First-principles data

DFT (r2SCAN) predicts that NaGe28MoTe6Se24 in P1 (remark: the magnetic order is undecided) has a net moment of 0.05 μB/atom.
DFT-PBEsol gives ZrAs2 in Pnma a net moment of 0.00 μB/atom.
DFT (r2SCAN) gives YMgAu2Sn2 in P-4m2 a net moment of 0.00 μB/atom.
DFT (r2SCAN) gives LuCuTeSe in P3m1 a net moment of 0.00 μB/atom.
DFT (r2SCAN) gives Sr3IrO6 in P2_1/c a net moment of 0.00 μB/atom.
DFT (r2SCAN) gives Ni2NbSn in Fm-3m a net moment of 0.00 μB/atom.
r2SCAN+rVV10 gives ScTiSb in Pnma a net moment of 0.00 μB/atom.
DFT (r2SCAN) predicts that Ba6ZnSnO2 in Pmma has a net moment of 0.00 μB/atom.
DFT (r2SCAN) gives Li2WO4 in P-1 a net moment of 0.00 μB/atom.
r2SCAN+rVV10 predicts that Na2HfTe3 in R-3 has a net moment of 0.00 μB/atom.
r2SCAN+rVV10 predicts that KInSb2 in P4_2/mnm has a net moment of 0.00 μB/atom.
DFT (r2SCAN) predicts that Na15MgRh8F48 in P312 (remark: the magnetic order is undecided) has a net moment of 0.07 μB/atom.
r2SCANh gives LaTiNbO6 in Pna2_1 a net moment of 0.00 μB/atom.
DFT (r2SCAN) gives CsTa2O2 in I4/mmm a net moment of 0.00 μB/atom.
DFT (r2SCAN) predicts that MgCdS2 in R-3m has a net moment of 0.00 μB/atom.
optB86b-vdW gives Sb3SeBr7 in P3m1 a net moment of 0.00 μB/atom.
r2SCAN+U predicts that LiMnO2 in P21/c has a net moment of 0.00 μB/atom.
DFT (r2SCAN) gives Li4Ca2MgSi2N6 in C2/m a net moment of 0.00 μB/atom.
r2SCANh predicts that PbCd15Ge16N32 in P1 has a net moment of 0.00 μB/atom.
r2SCAN+U gives KCa6V4O17 in C2/m (remark: the magnetic order is undecided) a net moment of 0.04 μB/atom.
DFT (r2SCAN) predicts that cesium-intercalated graphite (CsC8) in P6_222 has a net moment of 0.00 μB/atom.
r2SCAN+rVV10 gives TeO3 in Cmcm a net moment of 0.00 μB/atom.
DFT (r2SCAN) gives CsCuMoS4 in I-4 a net moment of 0.00 μB/atom.
DFT (r2SCAN) predicts that Ba8Pd15B in R3m has a net moment of 0.00 μB/atom.
DFT (r2SCAN) gives Sr2TeF2 in I4/mmm a net moment of 0.00 μB/atom.
DFT (r2SCAN) predicts that Nb6As2S7 in Cm has a net moment of 0.00 μB/atom.
DFT (r2SCAN) predicts that NdEuNi4 in F-43m (remark: 4f moments left out) has a net moment of 1.11 μB/atom.
r2SCAN+rVV10 gives MoSb11As12Te36 in Pm a net moment of 0.00 μB/atom.
DFT (r2SCAN) gives Ti6Mo9CuZnGe4C12 in P3 a net moment of 0.00 μB/atom.
DFT (r2SCAN) predicts that KTaNbMoSi6N12 in P-6 has a net moment of 0.00 μB/atom.
DFT (r2SCAN) gives Ta2WCo2Au2 in I4/mmm a net moment of 0.00 μB/atom.
hybrid DFT (HSE06) predicts that Gd7HfV7SiO32 in Cm (remark: the magnetic order is undecided) has a net moment of 0.15 μB/atom.